DFT results

compound, system, method, remark, ΔG(separated reactants → reactant complex) at 25 °C [kJ/mol], ΔG of TS1 for Si-O bond formation at 25 °C with respect to the separate reactants [kJ/mol], Gibbs energy of the addition intermediate at 25 °C measured from the isolated reactants [kJ/mol], "second transition-state free energy at 25 °C for silicon–oxygen bond formation with hydrogen transfer and cleavage of the Si–Si and O–O bonds, referenced to infinitely separated reactants [kJ/mol]", free energy of the product complex with respect to the isolated reactants at 25 °C [kJ/mol]
Si–Si oxidation reaction between the HO2⁻ anion and the Si(OH)3–SiH3 molecular cluster model of silicon in water, "3 further explicit waters, etchant at 1 mol/L, multistep oxidation", r2SCAN-D4/SMD//B3LYP-D4, this method missed its lab check, -17.5, 10.7, -2.3, -13.3, -554.7